DFT results

- amorphous InGaZnO4 quenched at 270 K/ps, In atom (neighbours O at 2.02, 2.06, 2.12 and 2.13 Å; H at 2.06 Å; nearest metal Zn at 3.27 Å; 2.06 Å from the defect) at an O vacancy holding one H (charge 0; as H on metal; the missing O was bonded to 1 In, 1 Ga and 1 Zn; nearest metals Ga at 1.3 Å, Zn at 2.2 Å, In at 2.3 Å, In at 3.1 Å and Ga at 3.5 Å): HSE06 on r2SCAN geometries (remark: not checked against measurements; a learned potential made the glass; it may ionize in a larger cell; this method's Ga and In couplings were 30 to 70% too small in two measured radicals; the isotropic part lacks core polarization; this form is never the stable one in HSE06) isotropic ¹¹⁵In hyperfine coupling 275 MHz, principal ¹¹⁵In hyperfine value (smallest in size) 258 MHz, principal ¹¹⁵In hyperfine value (middle in size) 260 MHz, principal ¹¹⁵In hyperfine value (largest in size) 308 MHz